First-principles data

CsBaBi (space group Pnma), element: Ba / DFT (r2SCAN) / r²SCAN minimum phonon wavenumber (q = 0 optical modes and cell-doubling modes): 18 cm^-1